Calculated properties

| Crystal | System | Theory | Remark | lg(k<sub>rev</sub>/s⁻¹) at 300 °C, site-normalised, unit coverages |
|---|---|---|---|---|
| reaction Ir(MeCp)(cod)* → Ir(cyclo[CCH2CH2CHCHCH2CH2CH])(MeCp)* + H* on Ir(111) | cod: 1,5-cyclooctadiene | harmonic transition-state theory on rev-vdW-DF2 | this method missed its lab check on barriers; an adsorbate's ring lies on the surface, and has nearly left its metal; no saddle was found on the path | -11.8 |